{"formula": "YGa₂Si", "sg": "P4/mmm", "xc": "DFT-r2SCAN", "real part of the dielectric function at 633 nm": -12, "imaginary dielectric function ε2(633 nm)": 26}
{"formula": "Ti₂PdCuGa₂", "sg": "P-6m2", "xc": "DFT-r2SCAN", "interband part of Im ε(ω) at a photon energy of 0.5 eV": 33, "interband part of Im ε(ω) at a photon energy of 0.75 eV": 28, "interband part of Im ε(ω) at a photon energy of 1 eV": 27, "interband part of Im ε(ω) at a photon energy of 1.25 eV": 25, "interband part of Im ε(ω) at a photon energy of 1.5 eV": 25, "interband part of Im ε(ω) at a photon energy of 2 eV": 20}
{"formula": "Zr₄Cu₂In₅", "sg": "P2/m", "xc": "DFT-r2SCAN", "C_abs/V of a small sphere in water (400–700 nm) [μm²/μm³]": 13, "C_abs/V of a small sphere in water (700–1350 nm) [μm²/μm³]": 4.6}
{"formula": "BaSrBiO4", "sg": "I4mm", "xc": "DFT-r2SCAN", "L* (CIELAB colour)": 36, "CIELAB a*": -2, "colour coordinate b*": -15, "CIELAB chroma": 15}
{"formula": "SrAuZn", "sg": "P-6m2", "xc": "DFT-r2SCAN", "average Bader volume per Sr atom [Å^3]": 19.9, "average Bader volume per Au atom [Å^3]": 33.4, "average Bader volume per Zn atom [Å^3]": 22.1}
{"formula": "SrSc₄Pt₅", "sg": "P4/mmm", "xc": "DFT-r2SCAN", "elastic tensor component C11 [GPa]": 166, "elastic tensor component C12 [GPa]": 96.9, "elastic tensor component C13 [GPa]": 87.8, "elastic tensor component C33 [GPa]": 210, "elastic tensor component C44 [GPa]": 41.3, "elastic tensor component C66 [GPa]": 52.8}
{"formula": "CaYPt₂In₄", "sg": "Amm2", "xc": "DFT-r2SCAN", "real part of the dielectric function at 633 nm": -0.60, "imaginary dielectric function ε2(633 nm)": 22}
{"formula": "NdPdScTe3", "sg": "P21/m", "xc": "r2SCAN+rVV10", "L* (CIELAB colour)": 72, "CIELAB a*": 0.00, "colour coordinate b*": 3, "CIELAB chroma": 3}